First-principles data

With r²SCAN, we obtain for Cu6AuIn (P-6m2, hexagonal) a formation energy from the elements of -0.02 eV atom⁻¹.
Calculations on Ba2HfVO6 (I4/mmm, tetragonal) with r2SCAN+U yield a formation energy from the elements of -3.30 eV atom⁻¹.